crystal, space group, theory, result
In₄Au₄Sr, P4₂/nmc, DFT (r2SCAN), density of states at the Fermi level with spin-orbit coupling 0.38 per eV per atom
Zr₂HfMgN₄, P2/m, DFT (r2SCAN), density of states at the Fermi level with spin-orbit coupling 0.22 per eV per atom; cohesion energy calculated with SO coupling 6.54 eV atom⁻¹
La8Ir3Te4S, R-3m, r²SCAN+rVV10, density of states at the Fermi level with spin-orbit coupling 0.75 per eV per atom
In₃PtSc₃Ge₂, P6̄2m, DFT (r2SCAN), density of states at the Fermi level with spin-orbit coupling 0.59 per eV per atom
In₂HfSc₉, P4/mmm, DFT (r2SCAN), density of states at the Fermi level with spin-orbit coupling 0.77 per eV per atom
Zr3Ta3N, Fd-3m, DFT (r2SCAN), density of states at the Fermi level with spin-orbit coupling 0.97 per eV per atom; cohesion energy calculated with SO coupling 6.81 eV atom⁻¹
PuMn₂Li₃S₆, C2/m, DFT (r2SCAN), density of states at the Fermi level with spin-orbit coupling 0.44 per eV per atom
As₄Te₃, R3̄m, r²SCAN+rVV10, density of states at the Fermi level with spin-orbit coupling 0.04 per eV per atom
SnAlZn₁₁, C2/m, DFT (r2SCAN), density of states at the Fermi level with spin-orbit coupling 0.28 per eV per atom
Al₃Au₈La₃, C2/m, DFT (r2SCAN), density of states at the Fermi level with spin-orbit coupling 0.46 per eV per atom
Rh₂Y₅Te, I4/mcm, DFT (r2SCAN), density of states at the Fermi level with spin-orbit coupling 0.90 per eV per atom
InHf₂ScN, P4/mmm, DFT (r2SCAN), density of states at the Fermi level with spin-orbit coupling 0.64 per eV per atom